Computed values

AgSi2AsS6 (C2/c) | HSE06 hybrid DFT | theoretical band gap Eg: 1.68 eV
MnVF5 (C2/c) | r2SCAN meta-GGA | ρ: 3.62 g cm⁻³ | E_compound − E_competing phases: 9 meV per atom | E_coh per atom: 4.86 eV/atom
LuAsOBr (P-3m1) | r2SCAN+rVV10 | atomic volume: 21.5 Å³/atom
tetragonal Si2ON2 (P42/m, no. 84) | r2SCAN meta-GGA | net magnetization: 0.00 μ_B/atom
orthorhombic LiVO2 (Cmc21, no. 36) | r2SCAN+U | net magnetization: 0.00 μ_B/atom
orthorhombic TeF4 (P212121, no. 19) | r2SCAN+rVV10 | E_form: -2.24 eV/atom [experimental value: formation enthalpy -2.1396 eV/atom (298 K)]
orthorhombic Hf2Re3Os (Ama2, no. 40) | r2SCAN meta-GGA | E_form: -0.44 eV/atom
monoclinic FeV2S6 (C2/m, no. 12) | r2SCAN meta-GGA | E_form: -0.77 eV/atom